| Formula | Space group | Functional | Result |
|---|---|---|---|
| In₄Zn₂Se₇S | R3m, rhombohedral | DFT (r2SCAN) | mean atomic volume 24.4 Å³ per atom |
| Y₂O₅C | Cmcm, orthorhombic | DFT (r2SCAN) | ρ 4.62 g/cm3; E_hull (compound itself excluded from the hull) 32 meV atom⁻¹; cohesive energy Ec 6.82 eV per atom |
| YGeTe | P3̄m1, trigonal | r2SCAN+D4 | modulus of rigidity (G) 13 GPa; modulus of elasticity 33 GPa |
| NbCuNaKOTe₃ | P2₁/c, monoclinic | DFT (r2SCAN) | mean atomic volume 32.2 Å³ per atom |
| SrLa7Zr6N14 | R-3 | DFT (r2SCAN) | calculated band gap 0.00 eV |
| TaAl₂CuN₄ | P3̄m1, trigonal | DFT (r2SCAN) | net magnetic moment μ 0.00 μB per atom |
| Ba4Cu5Ag | Amm2 | DFT (PBEsol) | net magnetic moment μ 0.00 μB per atom |
| VSr₂O₄I | Pbcm, orthorhombic | hybrid DFT (HSE06) | calculated band gap 4.02 eV |